{"compound": "matlockite-type SrFBr", "space_group": "P4/nmm", "system": "Te substituting for Br, 1 in 8", "method": "r²SCAN", "a [Å]": 4.209, "lattice constant c [Å]": 7.724, "mean dopant-site bond length (CN = 9) [Å]": 3.525, "change in average atomic volume [%]": 3.823}
{"compound": "TlBi2", "space_group": "P6/mmm", "system": "Cd substituting for Tl, 1 in 12", "method": "GGA-PBE", "a [Å]": 5.724, "lattice constant c [Å]": 3.409, "mean dopant-site bond length (CN = 14) [Å]": 3.647, "change in average atomic volume [%]": -0.743}